vacant O site near the boundary between non-crystalline La2O3 and non-crystalline HfO2 (at a depth of 1.2 Å in amorphous La2O3 from interface 1, with 1 Hf and 3 La nearest neighbors) was studied in HISS (remark: one site in one model; includes a wider rearrangement of the stack; not converged with the cell's size; a lower structure may be missing; the same calculation in HSE06 missed its lab check), where its transition level above valence band of amorphous La2O3 (+2/+1) equals 3.90 eV.